Au4 Hf1 Si1 (Cmmm), using the HfAu₄Ga cell parameters by DFT (PBEsol) => electronic DOS in a window of about ±0.2 eV centered on the Fermi energy 0.240 states/eV per atom, Drude plasma energy ħω_p averaged over directions 4.433 eV, direction-averaged ρλ 19.20 10⁻¹⁶ Ω m²
TiMoCN (P-6) by r2SCAN+SOC => formation energy from the elements -0.60 eV/atom
Al1 C2 Mo4 Ti1 (P-6m2), using the TiNb₄AlC₂ cell parameters by TM => electronic DOS in a window of about ±0.2 eV centered on the Fermi energy 0.716 states/eV per atom
Ba1 O4 Ra3 (Cmmm) by PET-MAD-S 1.6+D3(BJ) (machine-learned potential) => Voigt–Reuss–Hill shear modulus 26.63 GPa, Hill Young's modulus E_H 70.74 GPa, polycrystalline Poisson's ratio ν (Hill average) 0.328, polycrystalline longitudinal sound velocity 3.587 km/s, transverse sound velocity v_t of the polycrystalline aggregate 1.813 km/s, Debye temperature derived from elastic moduli 214.2 K
Ba2LaNbO6 (C2/m), +2% uniaxial strain along [100] by AM05 (remark: without LO-TO splitting) => highest phonon wavenumber at q = 0 (without LO–TO splitting) 752 1/cm
N2 Sn1 Y2 (I4/mmm) by OFR2 (remark: doubtful: it includes the strain energy of another functional's geometry) => formation energy from the elements -1.40 eV/atom
Ca4Sc4Ga2O13 (I-42m) by DFT (PBEsol) => low-frequency dielectric constant 7.1
BaSrNi2O6 (Fm-3m) by HSE12s (remark: doubtful) => net magnetization 0.00 Bohr magnetons per atom